formula; space group; system; functional; remark; 295 K ordinary Hall coeff. (low field, B along a, − for electrons, + for holes) [×10⁻¹⁰ m³/C]; ordinary R_H (B ∥ b, B → 0, 295 K) [×10⁻¹⁰ m³/C]; initial slope dρ_H/dB of the ordinary Hall resistivity at 295 K for B ∥ c (negative if electron-like) [×10⁻¹⁰ m³/C]; orientation-averaged normal Hall coefficient at 295 K (low field, negative for n-type conduction) [×10⁻¹⁰ m³/C]
LaNi4Si; Cmmm; r2SCAN structure, axes c < a < b; PBEsol + Boltzmann transport with a constant mean free path; the same calculation in r2SCAN missed its lab check; -0.910; 0.642; -2.46; -0.908